{"compound": "molybdenum dioxide (MoO2)", "system": "(111)-oriented film, thickness ≈ 8 Å, Se substituted for the outermost O", "method": "DFT-LDA", "magnetization M [μB per atom]": 0.19}